Calculated properties

CrS2 (Fd-3m), -1.5% biaxial strain in the (001) plane / GGA-PBEsol / density: 3.901 g/cc / mean nearest-neighbour distance: 2.309 Å / shortest S–neighbor distance in the first coordination shell: 2.309 Å / longest S–neighbour distance in the first coordination sphere: 2.322 Å / lattice strain Δd/d_0 of the (001) planes: 1.356 %